BaSrCoMnO5 [Pmmm] was studied in DFT (r2SCAN), where its N(E) within ~0.4 eV of EF equals 0.193 states/eV per atom, its spin polarisation in the vicinity of the Fermi level equals -14.81 % and its highest spin magnetic moment among all atomic sites equals 3.165 Bohr magnetons. Ta10NbV [C2/m] was studied in rSCAN, where its N(E) within ~0.4 eV of EF equals 1.282 states/eV per atom. A neutral phosphorus interstitial in CsMn2P2 [I4/mmm] (25-atom supercell) was studied in DFT (r2SCAN) (remark: doubtful: the run may have ended in a false, metastable or unconverged electronic or spin state), where its N(E) within ~0.4 eV of EF equals 0.550 states/eV per atom, its spin polarisation in the vicinity of the Fermi level equals -46.17 %, its total magnetic moment per cell equals 17.57 Bohr magnetons and its highest spin magnetic moment among all atomic sites equals 1.988 Bohr magnetons. ScBS3 [I-4m2] was studied in DFT-PBEsol (remark: doubtful), where its N(E) within ~0.4 eV of EF equals 0.176 states/eV per atom. Within SCAN, Co2Al5 [P63/mmc] (remark: doubtful: the average over energy may be far from the value at the Fermi level itself, and can even change the other way) is found to have a N(E) within ~0.4 eV of EF of 0.260 states/eV per atom. Within DFT-PBE, monoclinic barium bismuthate [C2/m] is found to have a N(E) within ~0.4 eV of EF of 0.071 states/eV per atom. A lead-on-antimony substitution in dicopper antimonide [P4/nmm] (1 out of 8) was studied in r2SCAN+SOC, where its N(E) within ~0.4 eV of EF equals 0.287 states/eV per atom. Within RPBE, a lead-on-titanium substitution in TiNb2CN2 [P-3m1] (1 out of 4) is found to have a N(E) within ~0.4 eV of EF of 0.405 states/eV per atom. A zinc-on-aluminum substitution (9-fold site) in Mn3Ir2Al3 [P-6m2] (8.33% Zn-doped) was studied in DFT-PBE, where its N(E) within ~0.4 eV of EF equals 0.531 states/eV per atom, its total magnetic moment per cell equals 41.39 Bohr magnetons and its highest spin magnetic moment among all atomic sites equals 3.471 Bohr magnetons. A neutral Nb vacancy (next to 2 C and 4 N) in Nb4CN3 [Fmm2] (24-atom cell) was studied in DFT-PBEsol, where its N(E) within ~0.4 eV of EF equals 0.329 states/eV per atom. Within DFT (r2SCAN), Hf4Ti4C5 [C2/m] is found to have a N(E) within ~0.4 eV of EF of 0.436 states/eV per atom and an alloy formation enthalpy from the R-3m parent compounds Hf8C5 and Ti8C5 of 35.28 meV/atom. A neutral strontium vacancy defect in cubic Laves phase SrRh2 (24-atom supercell) was studied in DFT (r2SCAN), where its N(E) within ~0.4 eV of EF equals 1.128 states/eV per atom. Neutral antisite selenium on the tantalum sublattice in TaMoS2Se2 [P-6m2] (24-atom supercell) was studied in DFT-PBE (remark: doubtful), where its N(E) within ~0.4 eV of EF equals 0.232 states/eV per atom. A neutral germanium vacancy defect in Ni2ZnGe [Fm-3m] (32-atom supercell) was studied in WC, where its N(E) within ~0.4 eV of EF equals 0.553 states/eV per atom. Within DFT-PBE, Ta2NbN3 [Amm2] is found to have a N(E) within ~0.4 eV of EF of 0.080 states/eV per atom. A neutral interstitial boron atom in Zr3CN2 [P-3m1] (24-atom supercell) was studied in DFT-PBEsol, where its N(E) within ~0.4 eV of EF equals 0.272 states/eV per atom.